First-principles data

r2SCAN run on magnesium diffusion along the coincidence-site-lattice interface between aluminum (111) and titanium-terminated TiN(111), domain-matched at 13:12 surface unit cells, 16.1° twist, TiN carrying strains of -1.7% and -1.7% (remark: this method missed its lab check; an idealized interface) finished: segregation energy from its most stable site in bulk Al (negative if bound) = -0.15 eV
r2SCAN run on intergranular diffusion of Mg along the Σ9 (221)[1-10] symmetric tilt boundary in fcc Al (remark: this method missed its lab check) finished: segregation energy from its most stable site in bulk Al (negative if bound) = -0.15 eV